First-principles data

Task: estimate the EAM (force field) result for hcp Ni (under biaxial strain of +3% in the (0001) plane).
Answer: lowest optical phonon at the zone centre (negative if imaginary) 153.7 cm⁻¹